AuCuI6Tl2 (space group No. 139), in the unit cell of Cs2CuAuI6
functional: CAM-B3LYP
computed energy gap: 3.8 eV

As2Se3 (space group C2/m)
functional: HSE06+D3
computed energy gap: 1.0 eV
observed: As2Se3 (amorphous): optical gap 1.8 eV (bulk glass)

As2CSc4 (space group No. 139)
functional: r2SCAN+SOC
computed energy gap: 0.0 eV

Co4NiCu (space group P-6)
functional: HSEsol
computed energy gap: 0.0 eV

Ca2GaNbO6 (space group No. 87), in the unit cell of Sr2GaNbO6
functional: mBJ
computed energy gap: 4.4 eV

Cu2GeHgSe2Te2 (space group No. 5)
functional: HSE06 hybrid DFT
remark: doubtful
computed energy gap: 0.4 eV

Sn2GeZnSe4 (space group Pm)
functional: r2SCAN0
computed energy gap: 1.2 eV

pyrochlore indium disilicate
functional: revM06
computed energy gap: 5.9 eV

CaMgTi4O10 (space group Amm2), +1% uniaxial strain along [001], other dimensions held
functional: HSE06 hybrid DFT
computed energy gap: 4.7 eV

HgSe3Te3Zn5 (space group No. 156), shear strain of +4.5% between the [11-20] and [1-100] directions
functional: B3LYP
computed energy gap: 1.3 eV

C6K2N6Pt (space group No. 162)
functional: DFT-LDA
computed energy gap: 5.7 eV

Al6CuIr3 (space group No. 156), (0001) in-plane biaxial strain of +2%
functional: rev-vdW-DF2
computed energy gap: 0.0 eV

Ge2O6SnZr (space group No. 123)
functional: DFT-LDA
computed energy gap: 1.4 eV

Mg7Zn (space group P-6m2), -0.5% uniaxial strain along [1-100]
functional: HSE12s
computed energy gap: 0.0 eV

S2Sc3Si (space group No. 71), (001) in-plane biaxial strain of +1%
functional: mBEEF
computed energy gap: 0.0 eV

Co2In2PdPt (space group No. 156)
functional: PBEsol+DMFT
computed energy gap: 0.0 eV

orthorhombic-I zirconia (space group No. 61)
functional: GW (G0W0@HSE06)
computed energy gap: 5.8 eV
observed: ZrO2 (phase not stated): band gap 5.8 eV (gate oxide)

C16H8N2 (space group No. 2), P = 0.5 GPa
functional: r2SCANh
computed energy gap: 2.1 eV

C2N2S3 (space group No. 62)
functional: evGW@r2SCAN
computed energy gap: 5.5 eV

TiVNi2Si4 (space group I4/mmm)
functional: r2SCAN meta-GGA
computed energy gap: 0.0 eV

Ag4CuNiSn2 (space group Pm), -1% uniaxial strain along [100]
functional: DFT (PBEsol)
computed energy gap: 0.0 eV

Co2Ga3Ni (space group No. 123)
functional: HSE06 hybrid DFT
computed energy gap: 0.0 eV

MgMn3Se2Te2 (space group No. 156), in the unit cell of MgZn3Se2Te2
functional: PBEsol+DMFT
computed energy gap: 2.2 eV

FeMn5Ni6 (space group No. 12)
functional: HSE06 hybrid DFT
remark: doubtful: it relaxed to a cell whose proportions differ from the given one's by over 8%
computed energy gap: 0.0 eV